monoclinic ZrTiSe2Te2 (space group #10) by r2SCAN+D3(BJ) -> average volume per atom 26.6 Å³/atom